amorphous InGaZnO₄ surface with OH at an areal density of 6.9 nm⁻², O atom (in C6H15O3Si; bonded to C and Si) of the adsorbed product of the step O-H* + Si(OEt)4 → O-Si(OEt)3* + EtOH, θ = 0.86 nm⁻² / PBEsol ΔSCF on r2SCAN+rVV10 geometries (remark: not checked against measurements; one small patch, and a learned potential made the glass; the surface is metastable, as it has a lower form; the product may have lower forms) / binding-energy shift ΔEb of the O 1s photoelectron line from that of O bound to C and Si in gaseous tetraethyl orthosilicate (TEOS) -0.80 eV
amorphous ZrO2 on amorphous SiO2, O atom (bonded to 3 Zr at 2.08 to 2.11 Å; 4.3 Å into the amorphous ZrO2 from the interface) in a stack / HSE06 ΔSCF (remark: atoms' shifts narrowly missed their lab check; one small model of the interface) / oxygen 1s binding energy minus its average over the interior of the amorphous ZrO₂ layer -0.39 eV